crystal; symmetry; functional; shortest Co nearest-neighbour distance [Å]; largest Co–ligand distance in the first coordination shell [Å]
CoPtSe4; P2/m; r²SCAN+rVV10; 2.371; 2.384
Al3Co2Ni; C2/m; r²SCAN; 2.403; 2.944